ilmenite-type zinc metagermanate; DFT-PBEsol; theoretical largest E_g near the Fermi energy 2.390 eV; theoretical energy gap between occupied and unoccupied states 2.390 eV
BaCu₈P₄(100) surface (P1̄), t_film = 15.1 Å; HISS; theoretical energy gap 0.00 eV
CaZnTeO₅ (C2/c), neutral antisite Zn on the Te sublattice (Zn_Te), 32 atoms per supercell; TASK; total spin moment per cell 4 μ_B; largest on-site spin moment 0.744 μ_B
MgIn₉Ga₂ (P4/mmm), Ga-site Tl (Tl_Ga), substituted fraction x = 1/4; hybrid DFT (HSE06) (remark: doubtful: it includes the strain energy of another functional's geometry); ΔE_sub -0.03 eV
Ba₂SrSnO (P4/mmm); DFT-PBEsol; G_H 29.88 GPa; E_VRH 72.83 GPa; maximum phonon frequency at Γ (simulation cell) 214.0 cm^-1; Poisson's ratio from the Hill-averaged bulk and shear moduli 0.219; v_L (polycrystal) 3.890 km/s; S-wave velocity of the polycrystalline material 2.334 km/s
SiSn (P6₃mc); PET-MAD-S 1.6 (machine-learned potential); cell volume per atom 27.4 A^3/atom
In₃P₂As(100) surface (C2), t_film = 12.6 Å; HSEsol; ionization energy 5.46 eV
SrAu₂Ge₂(110) surface (P4/nmm), t_film = 8.9 Å; DFT (r2SCAN); E_vac − E_F 3.92 eV